r2SCAN meta-GGA predicts that an C interstitial at the Σ5 (310)/[001] symmetric tilt GB in Cu3Au-type Al3Sc (lowest-energy site, one solute atom per 1.06 nm²) has a shortest C-Al distance from the solute of 2.04 Å, a shortest C-Sc distance from the solute of 2.21 Å and a Voronoi volume of the C solute of 10.1 Å³.